| compound | space group | functional | result |
|---|---|---|---|
| ordered In0.5Al0.5N | I-42d | DD-r2SCANH with spin-orbit coupling | DD-r2SCANH minimum direct gap minus fundamental gap 0.00 eV |
| LaGeAsO6 | P312 | r²SCAN | bulk elastic modulus 167 GPa |
| LiBaTaS4 | I-4 | r²SCAN | ρ 3.95 g/cc; signed distance to the hull of all other phases (positive above) 21 meV atom⁻¹; cohesive energy 4.97 eV/atom |
| PtSn2O6 | Pnnm | r²SCAN | magnetic moment 0.00 μB/atom |